Formula, System, Theory, Remark, Shortest Ir–Ir bond length [angstrom], Longest Ir-Ir bond distance [angstrom], d(Ir–Cl_ads) [angstrom]
bare Ir(111), "surface Ir atom (bonded to 9 Ir, and to Cl of the adsorbate; 0.1 Å above the adsorbate-free surface's top heavy atom; one of 4 alike) beside intact adsorbed WCl6, coverage 0.98 per nm²", r2SCAN+rVV10, "at best metastable, as a reacted form is lower", 2.69, 2.77, 2.42